According to PBEsol, monoclinic Al4SnGeSi2O14 (Cm) (remark: doubtful: it includes the strain energy of another functional's geometry) has an enthalpy of formation of -2.61 eV per atom.
At the r2SCAN+D3(BJ)-ATM level, monoclinic TaWS4 (Cm) shows an enthalpy of formation of -1.13 eV per atom.
At the MACE-MPA-0 (machine-learned potential) level, Si3Ge2Sn (P3m1) shows an enthalpy of formation of 0.08 eV per atom.
According to PBE+D3(BJ), an ultrathin sheet of rhombohedral ScSbSe2Te (R3m) (number of layers: 1) has an enthalpy of formation of -0.82 eV per atom.